{"compound": "conversion of adsorbed Ir(acac)3 into adsorbed Ir(CH3C(O)CC(CH3)O)(acac)2 plus adsorbed H on Ir(211) covered beforehand with 2.2 Si per nm²", "system": "1.82 nm² cell, acac: acetylacetonate", "method": "harmonic transition-state theory on RPBE//rev-vdW-DF2", "remark": "the barrier may be far too high, as the path may not begin at the reactant's lowest pose; may be too fast, as any rise to the separated fragments isn't counted", "log10 of the reactive sticking coefficient at 300 °C": -20.0}
{"compound": "Ti(N(CH3)2)4(ads) → Ti(N(CH3)2)3(ads) + N(CH3)2(ads) on C54-TiSi2(111) (Si termination) precovered with 13.2 H atoms per nm²", "system": "cell cross-section 1.82 nm^2", "method": "harmonic transition-state theory on RPBE//rev-vdW-DF2", "remark": "the layer has a lower arrangement that the search missed; the surface itself rearranges; counts from the reactant's rearranged layer; the top may be too high, as its layer is in a higher form than the reactant's; the search may have missed a lower arrangement of the layer; may include a further rebuilding of the surface; any barrier to entering the layer is left out; may be too fast, as any rise to the separated fragments isn't counted", "decadic logarithm of the reactive sticking coefficient at 300 °C in the absence of blocking by the layer": -35.7}
{"compound": "CH3CH2OH* → CH3CHOH* + H* on Ru(0001) with 1.3 hfac ligands per nm² preadsorbed", "system": "1.59 nm² cell, hfac: hexafluoroacetylacetonate", "method": "harmonic transition-state theory on RPBE//rev-vdW-DF2", "remark": "any barrier to entering the layer is left out", "decadic logarithm of the reactive sticking coefficient at 300 °C in the absence of blocking by the layer": -10.0}
{"compound": "reaction Al(CH3)2Cl* → Al(CH3)Cl* + CH3* on Al/Sc-terminated Al3Sc(111) precovered with 2.5 Me-amd per nm²", "system": "2.03 nm² cell, Me-amd: N,N'-dimethylacetamidinate", "method": "harmonic transition-state theory on RPBE//rev-vdW-DF2", "remark": "the layer rearranges into a higher form than its reference, and a lower one may exist; may be too fast, as any rise to the separated fragments isn't counted", "decadic logarithm of the reactive sticking coefficient at 300 °C in the absence of blocking by the layer": -21.8}
{"compound": "the reaction SiCl4* → SiCl3* + Cl* on Si-terminated NiSi2(111) precovered with 1.7 PF3 per nm²", "system": "1.15 nm² cell", "method": "harmonic transition-state theory on rev-vdW-DF2", "remark": "this method missed its lab check on clean surfaces' barriers; any barrier to entering the layer is left out; only an estimate, as no saddle converged; may be too fast, as any rise to the separated fragments isn't counted", "decadic logarithm of the reactive sticking coefficient at 300 °C in the absence of blocking by the layer": -3.8}
{"compound": "loss of one H atom from adsorbed NH3 to the Mo(321) surface, leaving NH2* and H*, at a chlorine precoverage of 7.2 atoms per nm²", "system": "cell cross-section 1.11 nm^2", "method": "harmonic transition-state theory on RPBE//rev-vdW-DF2", "remark": "any barrier to entering the layer is left out", "decadic logarithm of the reactive sticking coefficient at 300 °C in the absence of blocking by the layer": -7.7}
{"compound": "dissociation of adsorbed Co(CO)3(NO) into adsorbed Co(CO)2(NO) and CO on the Co/Si-terminated CoSi(100) surface bearing 6.8 Cl atoms per nm²", "system": "cell cross-section 1.17 nm^2", "method": "harmonic transition-state theory on r2SCAN+rVV10//rev-vdW-DF2", "remark": "the same calculation in rev-vdW-DF2 missed its lab check on clean surfaces' barriers; the surface itself rearranges; the layer rearranges into a higher form than its reference, and a lower one may exist; the slab's lower magnetic state isn't used; may be too fast, as any rise to the separated fragments isn't counted", "decadic logarithm of the reactive sticking coefficient at 300 °C in the absence of blocking by the layer": -0.3}
{"compound": "the reaction CoCp(CO)2* → Co(CO)2* + (Cp)* on Si-terminated CoSi2(111) precovered with 6.1 Co per nm²", "system": "1.49 nm² cell", "method": "harmonic transition-state theory on optB88-vdW//rev-vdW-DF2", "remark": "the same calculation in rev-vdW-DF2 missed its lab check on clean surfaces' barriers; may be too fast, as any rise to the separated fragments isn't counted; DFT didn't follow the whole path", "log10 of the reactive sticking coefficient at 300 °C": 0.0}
{"compound": "the reaction Al(C2H5)3* → Al(C2H5)2* + C2H5* on Al-terminated RuAl(100) precovered with 5.6 Cl per nm²", "system": "1.07 nm² cell", "method": "harmonic transition-state theory on r2SCAN+rVV10//rev-vdW-DF2", "remark": "the same calculation in rev-vdW-DF2 missed its lab check on clean surfaces' barriers; the search may have missed a lower arrangement of the layer; any barrier to entering the layer is left out; may be too fast, as any rise to the separated fragments isn't counted", "decadic logarithm of the reactive sticking coefficient at 300 °C in the absence of blocking by the layer": 0.0}
{"compound": "HI* → H* + I* on CH2CHCH2-precovered Rh(111) (3.0 CH2CHCH2/nm²)", "system": "cell cross-section 1.01 nm^2", "method": "harmonic transition-state theory on optB88-vdW//rev-vdW-DF2", "remark": "the same calculation in rev-vdW-DF2 missed its lab check on clean surfaces' barriers; any barrier to entering the layer is left out; the saddle is mainly another motion than the bond's breaking", "decadic logarithm of the reactive sticking coefficient at 300 °C in the absence of blocking by the layer": 0.0}
{"compound": "reaction Cu(P(CH3)3)(acac)* → Cu(acac)* + P(CH3)3* on Al-terminated θ-CuAl2(001) precovered with 2.7 CH3CH(CH2)CH3 per nm²", "system": "1.83 nm² cell, acac: acetylacetonate", "method": "harmonic transition-state theory on r2SCAN+rVV10//rev-vdW-DF2", "remark": "the same calculation in rev-vdW-DF2 missed its lab check on clean surfaces' barriers; the saddle has no imaginary mode on a rigid slab; the surface itself rearranges; the search may have missed a lower arrangement of the layer; may be too fast, as any rise to the separated fragments isn't counted; further bonds break past the saddle", "decadic logarithm of the reactive sticking coefficient at 300 °C in the absence of blocking by the layer": 0.0}
{"compound": "elementary step Ni(PF3)4* → Ni(PF3)3* + PF3* on NiAl(110) (Al/Ni termination) precovered with 4.9 Al(CH3) per nm²", "system": "cell cross-section 1.64 nm^2", "method": "harmonic transition-state theory on r2SCAN+rVV10//rev-vdW-DF2", "remark": "the same calculation in rev-vdW-DF2 missed its lab check on clean surfaces' barriers; any barrier to entering the layer is left out; only an estimate, as no saddle converged", "decadic logarithm of the reactive sticking coefficient at 300 °C in the absence of blocking by the layer": -4.6}
{"compound": "reaction SiH3N(CH3)2* → N(CH3)2* + SiH3* on Si-terminated IrSi(011) (axes b < a < c) precovered with 2.5 CH2CHCH2 per nm²", "system": "cell cross-section 1.57 nm^2", "method": "harmonic transition-state theory on r2SCAN+rVV10//rev-vdW-DF2", "remark": "the same calculation in rev-vdW-DF2 missed its lab check on clean surfaces' barriers; the layer rearranges into a higher form than its reference, and a lower one may exist; the path may rise further; any barrier to entering the layer is left out; only an estimate, as no saddle converged; may be too fast, as any rise to the separated fragments isn't counted", "decadic logarithm of the reactive sticking coefficient at 300 °C in the absence of blocking by the layer": -5.3}
{"compound": "Si3H8* → SiH3SiHSiH3* + H* on the Si-terminated NbSi2(10-12) surface with 7.8 CH3O/nm² preadsorbed", "system": "cell cross-section 1.53 nm^2", "method": "harmonic transition-state theory on r2SCAN+rVV10//rev-vdW-DF2", "remark": "the same calculation in rev-vdW-DF2 missed its lab check on clean surfaces' barriers; the surface itself rearranges; the barrier may be too low, as DFT didn't follow the whole path", "decadic logarithm of the reactive sticking coefficient at 300 °C in the absence of blocking by the layer": -19.4}
{"compound": "dissociation of adsorbed Al(CH3)3 into adsorbed Al(CH3)2 and CH3 on the Al/Co-terminated CoAl(110) surface bearing 6.6 Cl atoms per nm²", "system": "cell cross-section 0.91 nm^2", "method": "harmonic transition-state theory on optB88-vdW//rev-vdW-DF2", "remark": "the same calculation in rev-vdW-DF2 missed its lab check on clean surfaces' barriers; the saddle has no imaginary mode on a rigid slab; the layer rearranges into a higher form than its reference, and a lower one may exist; any barrier to entering the layer is left out; DFT didn't follow the whole path", "decadic logarithm of the reactive sticking coefficient at 300 °C in the absence of blocking by the layer": -5.2}
{"compound": "the reaction AlH3(N(CH3)3)* → AlH2(N(CH3)3)* + H* on Al-terminated Al3Ti(110) precovered with 7.1 Br per nm²", "system": "1.4 nm² cell", "method": "harmonic transition-state theory on rev-vdW-DF2", "remark": "this method missed its lab check on clean surfaces' barriers; the layer has a lower arrangement that the search missed; the surface itself rearranges; the layer rearranges into a higher form than its reference, and a lower one may exist; the search may have missed a lower arrangement of the layer; may include a further rebuilding of the surface; may be too fast, as any rise to the separated fragments isn't counted", "decadic logarithm of the reactive sticking coefficient at 300 °C in the absence of blocking by the layer": 0.0}
{"compound": "Si2H6(ads) → SiH3SiH2(ads) + H(ads) on Si-terminated tetragonal MoSi2(112), PF3-precovered at 4.0 nm⁻²", "system": "cell cross-section 1.24 nm^2", "method": "harmonic transition-state theory on optB88-vdW//rev-vdW-DF2", "remark": "the same calculation in rev-vdW-DF2 missed its lab check on clean surfaces' barriers; the layer has a lower arrangement that the search missed; the surface itself rearranges; counts from the reactant's rearranged layer; the top may be too high, as its layer is in a higher form than the reactant's; the search may have missed a lower arrangement of the layer", "decadic logarithm of the reactive sticking coefficient at 300 °C in the absence of blocking by the layer": -3.1}
{"compound": "the reaction Si3H8* → SiH3SiHSiH3* + H* on Si-terminated Mo3Si(110) precovered with 5.9 I per nm²", "system": "1.35 nm² cell", "method": "harmonic transition-state theory on rev-vdW-DF2", "remark": "this method missed its lab check on clean surfaces' barriers; the layer rearranges into a higher form than its reference, and a lower one may exist", "decadic logarithm of the reactive sticking coefficient at 300 °C in the absence of blocking by the layer": -12.0}
{"compound": "reaction Ni(acac)2* → Ni(CH3C(O)CHC(CH2)O)(acac)* + H* on Ni/Si-terminated NiSi(111) precovered with 5.2 Cl per nm²", "system": "1.54 nm² cell, acac: acetylacetonate", "method": "harmonic transition-state theory on optB88-vdW//rev-vdW-DF2", "remark": "the same calculation in rev-vdW-DF2 missed its lab check on clean surfaces' barriers; the layer rearranges into a higher form than its reference, and a lower one may exist; the search may have missed a lower arrangement of the layer; any barrier to entering the layer is left out; may be too fast, as any rise to the separated fragments isn't counted", "decadic logarithm of the reactive sticking coefficient at 300 °C in the absence of blocking by the layer": -6.6}
{"compound": "SiH3N(CH3)2* → SiH2N(CH3)2* + H* on W-precovered, Si-terminated tetragonal WSi2(112) (18.5 W/nm²)", "system": "cell cross-section 1.24 nm^2", "method": "harmonic transition-state theory on rev-vdW-DF2", "remark": "this method missed its lab check on clean surfaces' barriers; the saddle has no imaginary mode on a rigid slab; the layer is metastable; may be too fast, as any rise to the separated fragments isn't counted", "log10 of the reactive sticking coefficient at 300 °C": 0.0}
{"compound": "the reaction TaI5* → TaI4* + I* on Al-terminated Al3Ta(110) precovered with 5.7 I per nm²", "system": "1.4 nm² cell", "method": "harmonic transition-state theory on optB88-vdW//rev-vdW-DF2", "remark": "the same calculation in rev-vdW-DF2 missed its lab check on clean surfaces' barriers; the layer rearranges into a higher form than its reference, and a lower one may exist; any barrier to entering the layer is left out; no saddle was found on the path; may be too fast, as any rise to the separated fragments isn't counted", "decadic logarithm of the reactive sticking coefficient at 300 °C in the absence of blocking by the layer": -2.0}